DFT results

Q: What does LAK on r²SCAN geometries give for a Zn atom (bonded to 4 O; to 5 O without the defect; 2.64 Å from the defect) at an O vacancy (charge 0; the missing O was bonded to 1 In, 1 Ga and 2 Zn; nearest metals Ga at 1.6 Å, Zn at 1.8 Å, In at 2.2 Å, Zn at 2.6 Å and Ga at 3.5 Å) in InGaZnO4 (amorphous, low density, 5.53 g/cm³) (remark: such values missed their lab check; a learned potential made the glass)?
A: The electric quadrupole interaction constant C_Q(⁶⁷Zn) is -14.2 MHz.